orthorhombic SnF$_{2}$, (101)-oriented surface, Sn termination above F, from the bulk band edges by DFT-r2SCAN → ionization energy 5.9 eV
In$_{4}$Sn$_{3}$O$_{12}$ in P1, No. 1, (20$\bar{1}$)-oriented surface, O termination above O and O, from the bulk band edges by DFT-HSE06 → ionization energy 8.0 eV
Y4MgV3O12 in P-1, (001) surface, ending in 0.5 O (out of 2 O) over Y2O2, 2 O and 2 V, from the bulk band edges by DFT-HSE06 → ionization energy 4.9 eV
Rb$_{2}$Li$_{2}$GeO$_{4}$ in P$\bar{1}$, No. 2, (001)-oriented surface, Rb termination above O, from the bulk band edges by DFT-r2SCAN → ionization energy 3.6 eV
BaCaGaF7 in P2/c, (001) surface, ending in 3 F over Ba, from the bulk band edges by DFT-r2SCAN → ionization energy 7.7 eV
ordered GeTe$_{0.5}$Se$_{0.5}$ in Pmc2$_{1}$, No. 26, (100)-oriented surface, GeTe termination above GeSe, from the bulk band edges by DFT-HSE06 → ionization energy 4.6 eV
Lu2WO6 in P2/c, (013) surface, ending in half a plane of O over O, from the bulk band edges by DFT-HSE06 → ionization energy 8.0 eV
ordered AgGa$_{0.5}$Al$_{0.5}$O$_{2}$ in P$\bar{3}$m1, No. 164, (10$\bar{1}$0)-oriented surface, AgO$_{2}$ termination above GaAl, from the bulk band edges by DFT-HSE06 → ionization energy 6.4 eV
GeTe$_{2}$ in I$\bar{4}$2d, No. 122, (101)-oriented surface, half a layer of Te termination above Te and Ge, from the bulk band edges by r2SCAN+rVV10 → ionization energy 4.9 eV
CuCr$_{2}$O$_{4}$ in I4$_{1}$/amd, No. 141, (001)-oriented surface, half a layer of Cu termination above Cr$_{2}$O$_{4}$, from the bulk band edges by DFT-HSE06 → ionization energy 5.8 eV
La15GdO24 in C2, (21-1) surface, ending in O over 2 O, from the bulk band edges by DFT-HSE06 → ionization energy 5.9 eV
LaGaTiO5 in C2/c, (110) surface, ending in O over LaGaO, from the bulk band edges by DFT-r2SCAN → ionization energy 5.8 eV
CaBiO$_{3}$ in P2$_{1}$/c, No. 14, (010)-oriented surface, O termination above O and CaO, from the bulk band edges by DFT-r2SCAN → ionization energy 5.0 eV
ordered Hg$_{0.5}$Zn$_{0.5}$Te in I$\bar{4}$2d, No. 122, (110)-oriented surface, Te termination above HgZn, from the bulk band edges by DFT-HSE06 → ionization energy 5.4 eV
BaSrAuAs in F$\bar{4}$3m, No. 216, (331)-oriented surface, half a layer of Au termination above Sr, from the bulk band edges by DFT-HSE06 → ionization energy 3.3 eV
Gd$_{3}$GaO$_{6}$ in Cmc2$_{1}$, No. 36, (010)-oriented surface, 2 O termination above O and 3 Gd, from the bulk band edges by DFT-r2SCAN → ionization energy 6.0 eV
Cs2CoF6 in Fm-3m, (111) surface, ending in Cs over 3 F, from the bulk band edges by r2SCAN+U → ionization energy 7.5 eV
Y$_{6}$CrGe$_{2}$S$_{14}$ in P1, No. 1, (011)-oriented surface, S termination above S and Y, from the bulk band edges by DFT-r2SCAN → ionization energy 4.4 eV
ThNI in P4/nmm, (001) surface, ending in I over Th, from the bulk band edges by r2SCAN+rVV10 → ionization energy 6.2 eV
BaLaAuTe$_{2}$S in Cmcm, No. 63, (011)-oriented surface, Au termination above Te, from the bulk band edges by DFT-HSE06 → ionization energy 5.4 eV
ordered Mg$_{0.875}$Cd$_{0.0625}$Zn$_{0.0625}$O in Pmmm, No. 47, (010)-oriented surface, Mg$_{3}$CdO$_{4}$ termination above Mg$_{4}$O$_{4}$, from the bulk band edges by DFT-r2SCAN → ionization energy 3.6 eV
piemontite (Ca$_{2}$MnAl$_{2}$Si$_{3}$O$_{12}$(OH)), (001)-oriented surface, Ca (out of CaO) termination above 2 O, 2 O (out of O$_{2}$H), SiO, Si, Mn, O, CaO, O, O, Si, 2 O, 2 Al, 2 O, Si, O, O, CaO, O, Mn, Si, SiO, O$_{2}$H, 2 O, O, CaO and 2 Al, from the bulk band edges by DFT-HSE06 → ionization energy 6.7 eV
RbBaPS$_{4}$ in Pnma, No. 62, (100)-oriented surface, RbS$_{2}$ termination above Ba, from the bulk band edges by r2SCAN+rVV10 → ionization energy 4.9 eV
Ca2ZrSi4O12 in P21/m, (010) surface, ending in half a plane of CaZr over 2 O, from the bulk band edges by DFT-r2SCAN → ionization energy 6.1 eV
orthorhombic perovskite LaYO$_{3}$, (100)-oriented surface, 2 O termination above LaO, from the bulk band edges by DFT-r2SCAN → ionization energy 5.7 eV
C$_{2}$H$_{6}$CdO$_{6}$ in P2$_{1}$/c, No. 14, (100)-oriented surface, HO$_{2}$ termination above C, from the bulk band edges by DFT-HSE06 → ionization energy 8.3 eV
Bi2CoO3(SO4) in Pbcm, (010) surface, ending in half a plane of O over Co, from the bulk band edges by r2SCAN+U+rVV10 → ionization energy 6.9 eV
GeO$_{2}$ in Pna2$_{1}$, No. 33, (100)-oriented surface, O termination above Ge, O and O, from the bulk band edges by DFT-r2SCAN → ionization energy 8.4 eV
rock-salt MnSe, (100)-oriented surface, MnSe termination above MnSe, from the bulk band edges by DFT-HSE06 → ionization energy 5.2 eV
Ba$_{3}$Rh(CN)$_{3}$ in P6$_{3}$/m, No. 176, (11$\bar{2}$0)-oriented surface, N (out of BaN) termination above Ba, CN, Ba (out of BaN) and BaCN, from the bulk band edges by DFT-r2SCAN → ionization energy 1.9 eV
Li$_{8}$PtO$_{6}$ in R$\bar{3}$, No. 148, (0001)-oriented surface, 3 Li termination above 3 O, from the bulk band edges by DFT-r2SCAN → ionization energy 3.2 eV
Cu$_{2}$MgSnSe$_{4}$ in I$\bar{4}$, No. 82, (001)-oriented surface, Sn (out of CuSn) termination above 2 Se, from the bulk band edges by DFT-HSE06 → ionization energy 5.5 eV